Simulation summary

am-InGaZnO4, O atom (bonded to 2 Ga and 1 Zn; to 1 In and 2 Ga without the defect; 2.06 Å from the defect) at an O vacancy (charge +2; the missing O was bonded to 1 Ga and 3 Zn; nearest metals Zn at 2.1 Å, Zn at 2.1 Å, Ga at 2.1 Å, Zn at 2.3 Å and Ga at 3.1 Å)
functional: r²SCAN
remark: such values missed their lab check; a learned potential made the glass
¹⁷O quadrupolar coupling constant C_Q: 4.63 MHz
electric field gradient asymmetry parameter: 0.49

amorphous In-Ga-Zn-O (In:Ga:Zn = 4:2:3), O atom (bonded to 2 In, 1 Ga and 1 Zn; 2.85 Å from the defect) at interstitial H (charge -1; as a hydroxyl; nearest metals Zn at 2.4 Å, In at 2.6 Å, In at 2.6 Å, In at 3.0 Å and In at 3.0 Å)
functional: r²SCAN
remark: such values missed their lab check; a learned potential made the glass; it may ionize in a larger cell; metals trap two of the electrons, and in HSE06 such forms are almost never as stable as charge +1; includes a lasting rearrangement of the glass; the sign means little, as η is near 1
¹⁷O quadrupolar coupling constant C_Q: -3.32 MHz
electric field gradient asymmetry parameter: 0.94